DFT results

LiAgCrO<sub>4</sub> (I-4), +3.6% [001] uniaxial strain, lateral dimensions fixed by HSE06 -> average distance from each atom to its closest neighbor 1.796 Å, shortest center-to-vertex distance in the O coordination polyhedron 1.638 Å, longest O bond length in the first coordination shell 1.638 Å
UPtIn (P-62m), +4.5% biaxial strain in the (10-10) plane, other dimensions held by PBEsol -> average distance from each atom to its closest neighbor 2.900 Å, shortest center-to-vertex distance in the U coordination polyhedron 3.043 Å, longest U bond length in the first coordination shell 3.465 Å
ScPd<sub>6</sub>Sb (P4/mmm), +2.4% (100) biaxial strain, out-of-plane dimension fixed by r2SCAN -> average distance from each atom to its closest neighbor 2.798 Å, shortest center-to-vertex distance in the Sb coordination polyhedron 2.816 Å, longest Sb bond length in the first coordination shell 2.904 Å
AgCu (P4/mmm), -2.25% [110] uniaxial strain, lateral dimensions fixed by r2SCAN -> average distance from each atom to its closest neighbor 2.683 Å, shortest center-to-vertex distance in the Ag coordination polyhedron 2.683 Å, longest Ag bond length in the first coordination shell 2.743 Å